With PBEsol, we obtain for the (100) surface plane of RbKMgH4 (I4mm) (6.1 Å slab) a surface formation energy of 0.4 J/m2.
Calculations on the (001) surface plane of K2NaNbSe4 (I-42m) (10.9 Å slab) with HSE06 yield a surface formation energy of 0.2 J/m2.
Calculations on the (110) surface plane of NbAu4 (I4/m) (4.5 Å slab) with HSE06 (remark: doubtful: it includes the strain energy of another functional's geometry) yield a surface formation energy of 1.2 J/m2.
Calculations on the (001) surface plane of BaSr4Ca8 (C2/m) (16.4 Å slab) with HSE06 (remark: doubtful: it includes the strain energy of another functional's geometry) yield a surface formation energy of 0.4 J/m2.
With r2SCAN, we obtain for the (010) surface plane of ordered Zr0.5Ti0.5Si0.5Ge0.5 (Pm) (5.5 Å slab) a surface formation energy of 1.7 J/m2.
Calculations on the (010) surface of BaCuBiTe3 (P21/m) (8.8 Å film) with r²SCAN+SOC (remark: doubtful: it includes the strain energy of another functional's geometry) yield a surface formation energy of 0.3 J/m2.
With r2SCAN, we obtain for the (010) surface of Ca2Ga3Al (Cm) (9.0 Å film) a surface formation energy of 1.0 J/m2.
With LDA, we obtain for the (0001) surface plane of Co3Ga2Al2 (R-3m) (12.8 Å slab) (remark: doubtful: it includes the strain energy of another functional's geometry) a surface formation energy of 1.7 J/m2.